{"formula": "bare tungsten(110)", "case": "MoCl5 adsorbed on a full inhibitor layer of ethanol (bound by EtOH → C2H5O* + ½ H2; 6.7 per nm²), less one molecule per cell,, 1.48 nm² surface unit cell, gas-phase pressure of 10 Pa", "xc": "transition-state theory on r²SCAN+rVV10", "remark": "not checked against measurements; each molecule is taken to wait as the bound ion; it binds more strongly between the inhibitors; the adsorbed precursor is ionized, so this holds only at about one per cell; the reference layer relaxed to a lower form; with estimated vibrations", "common logarithm of the fraction of sites occupied by the intact molecule at equilibrium at 400 °C, disregarding reactions": 0.0}
{"formula": "methylated amorphous SiO2 with 2.8 Si-CH3/nm² and 1.4 OH/nm² (model of SiOCH)", "case": "diethyl sulfide adsorbed, 1.45 nm² surface unit cell, gas-phase pressure of 10 Pa", "xc": "transition-state theory on rev-vdW-DF2//r²SCAN+rVV10", "remark": "not checked against measurements; one patch of a glass that a learned potential made; the slab may have a lower form", "common logarithm of the fraction of sites occupied by the intact molecule at equilibrium at 250 °C, disregarding reactions": -6.4}
{"formula": "bare ruthenium(0001)", "case": "tetrakis(ethylmethylamido)hafnium adsorbed on a full inhibitor layer of butanal (bound by butanal → C4H7O* + ½ H2; 3.8 per nm²), 1.57 nm² surface unit cell, gas-phase pressure of 10 Pa", "xc": "transition-state theory on r²SCAN+rVV10", "remark": "not checked against measurements; with estimated vibrations", "common logarithm of the fraction of sites occupied by the intact molecule at equilibrium at 250 °C, disregarding reactions": -9.3}
{"formula": "amorphous Si3N4 surface with 4.3 NH2 nm⁻² and 4.3 NH nm⁻²", "case": "tricarbonyl(trimethylenemethane)ruthenium adsorbed on a full inhibitor layer of benzoic acid (bound by PhCOOH + NH2* → C7H5O2* + NH3; 4.3 per nm²), 1.16 nm² surface unit cell, gas-phase pressure of 10 Pa", "xc": "transition-state theory on HSE06-D3(BJ)//r²SCAN+rVV10", "remark": "not checked against measurements; one patch of a glass that a learned potential made; the slab has a lower form; with estimated vibrations", "common logarithm of the fraction of sites occupied by the intact molecule at equilibrium at 250 °C, disregarding reactions": -9.3}